Computed values

With DFT-r2SCAN, we obtain for zhangpeishanite (BaClF) a hole mass (harmonic mean over directions) of 1.605 m_e.
Calculations on elpasolite F₆KRb₂Sc with AM05 (remark: doubtful) yield a hole mass (harmonic mean over directions) of 5.706 m_e.
Calculations on MgZnSn2O6 (space group R3) (at 8 GPa) with PBE+U (remark: doubtful) yield a hole mass (harmonic mean over directions) of 2.280 m_e.
With DFT-PBEsol, we obtain for Ba₂HfO₆Zr (space group P4/mmm, no. 123) (remark: doubtful) a hole mass (harmonic mean over directions) of 1.208 m_e.